Simulation summary

We ran r2SCAN on Rb2SiP4O13 (space group P-1) and found that its electrons per atom (filled shells, Rb 4p) is 6.0, its band centre from the valence band top (filled shells, Rb 4p) is -7.82 eV, its electrons per atom (filled shells, Si 3p) is 1.0, its band centre from the valence band top (filled shells, Si 3p) is -7.06 eV, its electrons per atom (filled shells, P 3p) is 1.2 and its band centre from the valence band top (filled shells, P 3p) is -5.72 eV. When BaBiSb (space group Cmcm) is calculated with r²SCAN+rVV10, the states at Fermi level with spin-orbit coupling is 0.39 per eV per atom. We ran r²SCAN+rVV10 on Sr3Zn2As4 (space group C2/m) and found that its colour CIELAB (L*) is 66, its colour CIELAB (a*) is -1, its colour CIELAB (b*) is -5 and its colour CIELAB (C*) is 6. When Ir2TaIn (space group P4/mmm) is calculated with r2SCAN, the states at the Fermi level is 0.51 per eV per atom.